1. Pb4Zn2S3Te3 (P3m1), at 3 GPa: DFT-HSE06 calculated band gap 0.93 eV
2. tetragonal Ti$_5$In$_4$Ga (P4/mmm, no. 123), uniaxial strain ∥ [110]: +3%: DFT-PBEsol density of states within about 0.2 eV of the Fermi level 0.832 states/eV per atom, energy relative to the unstrained cell 5.578 meV/atom, uniaxial stress, positive in tension 3.495 GPa
3. L21 FeCo$_2$In: SCAN net moment 1.38 μB/atom
4. tetragonal PuOs$_2$Si$_2$ (I4/mmm, no. 139): optB86b-vdW density of states within about 0.2 eV of the Fermi level 1.904 states/eV per atom, spin polarisation near the Fermi level 69.95 %, largest spin moment on one atom 4.912 μB
5. orthorhombic NiPtSi$_2$ (Pmc2$_1$, no. 26), at the lattice parameters of IrPtSi$_2$: vdW-DF-C09 density of states within about 0.2 eV of the Fermi level 0.286 states/eV per atom
6. monoclinic In$_4$SiO$_8$ (C2/m, no. 12), P = 4 GPa: WC volume 12.4 Å³/atom
7. trigonal GaAl$_3$AsSb$_3$ (P3m1, no. 156), ε$_{biax}$ = +2% in the (10$\bar{1}$0) plane, all other strains zero: DFT-PBEsol mean distance to the nearest neighbour 2.617 Å, shortest distance from Sb to its first shell of neighbours 2.661 Å, longest distance from Sb to its first shell of neighbours 2.719 Å
8. tetragonal Fe$_5$Sn$_7$ (I4mm, no. 107): MACE-MPA-0 (machine-learned potential) (remark: without LO-TO splitting) top optical phonon 214 cm-1
9. triclinic C$_8$H$_{26}$Al$_2$N$_4$ (P$\bar{1}$, no. 2), (001) in-plane biaxial strain of +2%: r2SCAN+D3(BJ) volume 8.4 Å³/atom
10. orthorhombic CaMg (Pnma, no. 62): DFT-r2SCAN density of states within about 0.2 eV of the Fermi level 0.607 states/eV per atom
11. layered hexagonal MgMoN$_2$, ε$_{biax}$ = +3% in the (0001) plane, all other strains zero: DFT-PBEsol calculated smallest direct gap 1.500 eV
12. hexagonal NiCrSb$_2$ (P6$_3$/mmc, no. 194): DFT-r2SCAN (remark: not the ground state) elastic constant C13 53.79 GPa, elastic constant C33 122.9 GPa, elastic constant C44 39.61 GPa, largest spin moment on one atom 3.800 μB, Poisson's ratio (Hill average) 0.293, longitudinal speed of sound in a polycrystal 3.941 km/s
13. tetragonal Fe$_5$PtPd$_3$Ni (P4mm, no. 99): EAM (force field) volume 12.8 Å³/atom
14. Hg5S3Se2 (Cm): DFT (LDA) (remark: doubtful: it includes the strain energy of another functional's geometry) energy of formation -0.21 eV/atom
15. orthorhombic Ti$_2$SnMoS$_8$ (Pmm2, no. 25), at the lattice parameters of Ti$_2$VMoS$_8$: r2SCAN+rVV10 calculated band gap 0.00 eV
16. Mn3S2Te (P63mc), on the lattice of Mg3S2Te: PBEsol+DMFT calculated band gap 1.95 eV